Ga2Al3P4As (space group Imm2), +1.2% biaxial strain in the (010) plane
functional: r²SCAN
energy relative to the unstrained cell: 3.456 meV/atom
mean in-plane stress, positive in tension: 2.182 GPa

tetragonal Ta3Nb4 (space group I4/mmm), -0.75% biaxial strain in the (110) plane
functional: PET-OMat-S (machine-learned potential)
energy relative to the unstrained cell: 0.707 meV/atom
mean in-plane stress, positive in tension: -0.746 GPa